Computed values

GaAlP2 [Cm, no. 8] was studied in r²SCAN, where its avg. distance from P to its 4 NNs equals 2.367 Å. Within GGA-PBEsol, Ga2Al2PNSb2 [P2] is found to have an avg. distance from P to its 4 NNs of 2.415 Å and an avg. distance from N to its 4 NNs of 2.020 Å. Within GGA-PBEsol, In3Al3P4As2 [Cm, no. 8] is found to have an avg. distance from P to its 4 NNs of 2.472 Å. Within GGA-PBE, Ga4AlAsPSb3 [P1, no. 1] is found to have an avg. distance from P to its 4 NNs of 2.440 Å. Within GGA-PBE, InAl3N2AsP [Pm] is found to have an avg. distance from P to its 4 NNs of 2.366 Å and an avg. distance from As to its 4 NNs of 2.407 Å. In2Ga2AlAs3P2 [Cm, no. 8] was studied in GGA-PBEsol, where its avg. distance from P to its 4 NNs equals 2.433 Å and its avg. distance from As to its 4 NNs equals 2.529 Å. In5Al3P2Sb6 [Pm, no. 6] was studied in GGA-PBEsol, where its avg. distance from P to its 4 NNs equals 2.518 Å. Ga3AsP2O12 [C2, no. 5] was studied in r²SCAN, where its avg. distance from P to its 4 NNs equals 1.535 Å.